DFT results

When Ge-N cleavage by F⁻(aq) in GeF3-NHGe(OH)3 (oxidized Ge nitride surface, cluster model) (plus 3 explicit H2O, etchant conc. 1 M, proceeding associatively) is calculated with ωB97M-V/C-PCM//B3LYP-D4 (remark: this method missed its lab check; the change with temperature is unreliable), the common logarithm of the transition-state theory (TST) rate per bond per second in 1 molar etchant at 80 °C is 5.9.

We ran DFT (r2SCAN) on titanium diboride(10-11) surface in P6/mmm, #191 (AlB2 type, 16.3 Å slab, (1×1) relaxed, 1.36 Å interlayer cut, B/B terminated, B at 1.91 Å depth below the outermost atom) and found that its outward displacement from the ideal bulk position is 0.04 angstrom, its displacement parallel to the surface from the ideal bulk site is 0.00 angstrom, its net Bader charge is -0.79 e and its minimum B-B distance is 1.753 angstrom.